Computed values

Compound & Symmetry & Case & Theory & Remark & Isotropic ⁴⁷Ti hyperfine coupling a [MHz] & Axial ⁴⁷Ti hyperfine coupling b (A∥ = a + 2b) [MHz] \\
\hline
anatase TiO$_{2}$ & #141 & Cr$_{\mathrm{Ti}}$, charge 0, spin 1, about C2v symmetry, nucleus: Ti with 6 O at 1.86 to 2.04 Å, 3.02 Å from the atom with the most spin, mean of 2 alike & HSE06 & hardly checked against measurements for such a metal & -3.09 & -0.32 \\